Computed values

Formula  Space group  Functional  Formation energy per atom [eV/atom]  measured
monoclinic RuAgF₅  C2/c  r2SCAN  -1.78  -
orthorhombic GaZn₅Ag₆  Cmmm  r2SCAN  -0.01  -
orthorhombic MnZnSiO₄  Cmcm  r2SCAN+U  -2.41  -
orthorhombic ZnSc₂S  Cmcm  r2SCAN  -1.24  -
tetragonal Pd₂CeGeSi  I4mm  r2SCAN  -0.89  -
triclinic Mo₂ZnCuO₈  P1  r2SCAN  -1.80  -
Nb2PdTe4  C2/m  r2SCAN  -0.49  -
Bi3MgZn2O8  P-1  r2SCAN  -1.51  -
monoclinic HgRbCl₂F  P2₁/m  r2SCAN+rVV10  -1.72  -
monoclinic BaAsSe₂  C2  r2SCAN+rVV10  -1.24  -
cubic Pd₃Lu  Pm3̄m  r2SCAN  -0.92  -
orthorhombic bismuth zinc titanate  Amm2  r2SCAN  -1.94  -
Ca2ZnSnO5  Cmc21  r2SCAN  -2.41  -
hexagonal Ga₂CrNb₆  P6̄2m  r2SCAN  -0.14  -
Mn2Ni9Ir  P4/mmm  r2SCAN  -0.13  -
orthorhombic GaTiGe  Cmcm  r2SCAN  -0.45  -
hexagonal AlIrSc  P6̄2m  r2SCAN  -1.00  -
LaMg4Ag  P-62m  r2SCAN  -0.18  -
cubic Ir₃Ru  Pm3̄m  r2SCAN  -0.04  -
tetragonal CuPtNi₂  I4̄m2  r2SCAN  -0.08  -
monoclinic Hg₂Cs₂P₂Se₆  C2/m  r2SCAN+rVV10  -0.56  -
orthorhombic SrCl₂·H₂O  Pnma  r2SCAN  -1.97  formation enthalpy = -1136.8 kJ/mol for SrCl2(H2O)1 (298 K)
monoclinic Yb₃NdS₆  P2₁/m  r2SCAN+rVV10  -2.16  -
Ta2W  Cmcm  r2SCAN  -0.08  -
tetragonal CrW₄V₅  P4/mmm  r2SCAN  -0.04  -
CaScNi2P2  P-3m1  r2SCAN  -1.15  -
La2Ru3PtGe4  P-4m2  r2SCAN  -0.80  -
hexagonal Ag₄Mg₆La  P6̄m2  r2SCAN  -0.19  -
monoclinic AmRa₂F₈  C2/m  r2SCAN  -3.88  -
orthorhombic GaBa₂Te  Cmcm  r2SCAN+rVV10  -1.24  -
NaCd2AlO4  I-42m  r2SCAN  -1.97  -
hexagonal Np₃K₅O₁₂  P6̄2m  r2SCAN+U  -2.59  -